Simulation summary

Within r²SCAN, an O atom (bonded to 3 In and 1 Ga; 2.87 Å from the defect) at an O vacancy holding one H (charge +1; as H on metal; the missing O was bonded to 1 In and 2 Ga; nearest metals Ga at 1.6 Å, In at 2.2 Å, Ga at 2.8 Å, In at 3.4 Å and Ga at 3.6 Å) in amorphous indium gallium oxide with an atomic In:Ga ratio of 1:1 (remark: not checked against measurements; a learned potential made the glass; includes a lasting rearrangement of the glass; without the cell's charged background, about 0.2 eV higher per unit of positive charge; with the core hole its sign may differ) is found to have an initial-state chemical shift of the O 1s binding energy from its mean in the defect-free film of 0.89 eV and an initial-state chemical shift of the O 1s XPS binding energy from the same atom's defect-free value of 0.08 eV.
An O atom (bonded to 4 In; 3.70 Å from the defect) at an O vacancy holding one H (charge +1; as H on metal; the missing O was bonded to 3 In and 1 Zn; nearest metals In at 2.3 Å, In at 2.4 Å, In at 2.4 Å, Zn at 2.7 Å and In at 2.9 Å) in amorphous In-Zn oxide (In:Zn = 2:1) was studied in r²SCAN (remark: not checked against measurements; a learned potential made the glass; the structure isn't a minimum in HSE06; includes a lasting rearrangement of the glass; without the cell's charged background, about 0.2 eV higher per unit of positive charge; with the core hole its sign may differ), where its initial-state chemical shift of the O 1s binding energy from its mean in the defect-free film equals 0.30 eV and its initial-state chemical shift of the O 1s XPS binding energy from the same atom's defect-free value equals -0.18 eV.
Within r²SCAN, an O atom (bonded to 3 In and 1 Zn; 3.16 Å from the defect) at an O vacancy (charge +2; the missing O was bonded to 2 In and 1 Zn; nearest metals In at 2.4 Å, Zn at 2.5 Å, In at 2.6 Å, In at 3.3 Å and In at 3.6 Å) in amorphous phase of In-Ga-Zn-O with 10:1:1 cation stoichiometry (remark: not checked against measurements; a learned potential made the glass; the structure isn't a minimum in HSE06; includes a lasting rearrangement of the glass; without the cell's charged background, about 0.2 eV higher per unit of positive charge; with the core hole its sign may differ) is found to have an initial-state chemical shift of the O 1s binding energy from its mean in the defect-free film of 0.47 eV and an initial-state chemical shift of the O 1s XPS binding energy from the same atom's defect-free value of 0.42 eV.
Within r²SCAN, an O atom (of a hydroxyl; neighbours Ga at 1.88 Å (which has 4 O), Ga at 1.89 Å (4 O); H at 0.998 Å; 1.0 Å from the defect) at an O vacancy holding two H (charge +2; as one H on metal and a hydroxyl; the missing O was bonded to 2 Ga and 2 Zn; nearest metals Ga at 1.9 Å, Zn at 1.9 Å, Ga at 2.4 Å, Zn at 2.5 Å and Zn at 3.3 Å) in amorphous gallium zinc oxide with an atomic Ga:Zn ratio of 2:1 (remark: not checked against measurements; a learned potential made the glass; without the cell's charged background, about 0.2 eV higher per unit of positive charge; with the core hole its sign may differ) is found to have an initial-state chemical shift of the O 1s binding energy from its mean in the defect-free film of 1.26 eV and an initial-state chemical shift of the O 1s XPS binding energy from the same atom's defect-free value of 0.76 eV.